Calculated properties

1. Nb19Ge5(0 0 1) surface in Pmmm: DFT-r2SCAN surface energy 2.20 J/m2
2. Ba2SrIr2O9(10-10) surface in P63/mmc: DFT-r2SCAN surface energy 0.62 J/m2
3. Fe2CoNi(1 0 2) surface in P4/mmm: DFT-r2SCAN surface energy 2.18 J/m2
4. KBaYMoO6(1 1 0) surface in F-43m: DFT-r2SCAN surface energy 1.16 J/m2
5. Ti5Si4(1 0 1) surface in Pnma: DFT-r2SCAN surface energy 2.04 J/m2
6. CoNiSi4 in P4/mmm, (100) surface, no spin: DFT-PBEsol surface energy 1.80 J/m2
7. Ba2ZrTe2Se2 in Pbam, (001) surface: r²SCAN+rVV10 surface energy 0.55 J/m2
8. SbTe4(0 1 0) surface in C2/m: r²SCAN+rVV10 (remark: perhaps lowered by a distortion) surface energy 0.27 J/m2
9. ScTiB4 in P6/mmm, (11-24) surface: DFT-r2SCAN surface energy 3.12 J/m2
10. Hg2GeSe4(1 0 0) surface in I-42m: r²SCAN+rVV10 surface energy 0.33 J/m2
11. beta-BiFeO3(0 1 0) surface: r²SCAN+U surface energy 0.90 J/m2
12. LaCuSnTe(1 0 2) surface in P4/nmm: DFT-PBEsol (remark: perhaps lowered by a distortion) surface energy 0.63 J/m2
13. Ru3OsSi4(10-11) surface in R3: DFT-r2SCAN (remark: may be polar) surface energy 2.35 J/m2
14. BaLaNb2O3N3(0 0 1) surface in P1: DFT-r2SCAN surface energy 1.10 J/m2
15. Sn3AsTe2(01-12) surface in P-3m1: DFT-PBEsol surface energy 0.29 J/m2
16. Gd2Si2O7 in C2/m, (20-1) surface: DFT-r2SCAN surface energy 1.19 J/m2